{"compound": "Si–N bond cleavage by aqueous OH⁻ in the silicon nitride cluster model SiF3-N(SiH3)2", "system": "microsolvated by 6 extra waters, 1 mol/L etchant, associative route", "method": "ωB97M-V/SMD//B3LYP-D4", "remark": "this method missed its lab check; in ωB97M-V/SMD it lies below a neighboring minimum, so is no barrier from that side", "Gibbs energy of the second transition state relative to the separated reactants (Si-O forms, 25 °C) [kJ/mol]": -42.0, "Gibbs energy of the fourth transition state relative to the separated reactants (Si-N breaks, 25 °C) [kJ/mol]": -66.5}